DFT results

| Compound | Symmetry | Case | Functional | Remark | Result |
|---|---|---|---|---|---|
| BeCdGe2P4 | I-4, #82 | substitutional promethium impurity at the cadmium site | hybrid DFT (HSE06) | 4f levels left out | trap level E_t − E_v (-/+) 1.35 eV; trap depth E_c − E_t (-/+) 0.37 eV |
| monoclinic hafnia | P21/c, #14 | complex of a substitutional sulfur impurity at the oxygen site and a nitrogen interstitial | hybrid DFT (HSE06) | S_O–N_i(+1) can rearrange into a lower defect; S_O–N_i(-1) can rearrange into a lower defect; S_O–N_i can rearrange into a lower defect; a level of S_O–N_i may be missing | trap level E_t − E_v (-/+) 3.08 eV; trap depth E_c − E_t (-/+) 2.61 eV |
| beta-zinc diphosphide(1 0 0) slab | P21/c, #14 | top layer Zn, then P | DFT (r2SCAN) | - | change in distance of the outermost Zn atoms from the slab midplane on relaxation -0.37 angstrom |
| Ag3SbSe4 | Pmn21, #31 | small hole polaron | r²SCAN+rVV10 | no self-trapped carrier was found | trapping energy 0.00 eV |
| V3Ge0.25Al0.75 | Pm-3n | random alloy | DFT (r2SCAN) | - | average first-neighbour V–Ge interatomic distance 2.67 angstrom; average first-neighbour V–Al interatomic distance 2.69 angstrom |
| W3NiB3 | Cmcm | (001) surface, ending in Ni over WB | DFT (r2SCAN) | - | work function φ 4.75 eV |
| quartz (silica) | P3221, #154 | complex of a substitutional hafnium impurity at the silicon site and a potassium interstitial | hybrid DFT (HSE06) | the host may rearrange around Hf_Si–K_i(-1) | magnetic moment (q = -1) 0 μB |
| A-type lanthana | - | complex of a substitutional strontium impurity at the lanthanum site and a substitutional strontium impurity at the lanthanum site | hybrid DFT (HSE06) | the host may rearrange around Sr_La–Sr_La(+1); a lower state of Sr_La–Sr_La(+1) may be missing; the host may rearrange around Sr_La–Sr_La(0) | trap level E_t − E_v (0/+) 0.54 eV; trap depth E_c − E_t (0/+) 4.76 eV |